We ran HSE06 on K2 Li2 Sn1 Te4 (Fmm2, #42) and found that its calculated minimum direct energy gap is 1.93 eV, its calculated band gap including spin-orbit coupling is 1.56 eV and its calculated minimum direct band gap with spin-orbit coupling is 1.82 eV.
When Ga2 Sm1 (P6/mmm, #191) is calculated with r2SCAN, the volume-specific absorption cross-section σ_abs/V of a small sphere in H₂O (400–700 nm) is 13 μm²/μm³ and the volume-specific absorption cross-section σ_abs/V of a small sphere in H₂O (700–1350 nm) is 6.7 μm²/μm³.
When Au1 I4 Ni1 (C2/m, #12) is calculated with r2SCAN+U+rVV10, the calculated bandgap is 0.00 eV.
We ran r2SCAN on LiGeVO5 (P21/m) and found that its E_f is -2.21 eV/atom.
When Mg2Si5N8 (Cc) is calculated with r2SCAN, the linear pressure coefficient of Eg is 35.2 meV/GPa, the calculated bandgap volume deformation potential αV is -5.80 eV, the calculated slope of the minimum direct gap vs. ln(V/V0) is -6.18 eV and the K is 165 GPa.
When YAgSnSe3 (Cmcm) is calculated with r2SCAN, the average QTAIM atomic volume of Ag is 19.8 Å^3, the average QTAIM atomic volume of Y is 15.3 Å^3, the average QTAIM atomic volume of Sn is 24.0 Å^3 and the average QTAIM atomic volume of Se is 30.2 Å^3.
When Au1 C1 V2 (P6_3/mmc, #194) is calculated with r2SCAN, the nearest-neighbour V–C distance is 2.00 Å and the nearest-neighbour V–Au distance is 2.82 Å.
We ran r2SCAN on Al5 Fe6 (C2/m, #12) and found that its E_f is -0.20 eV/atom.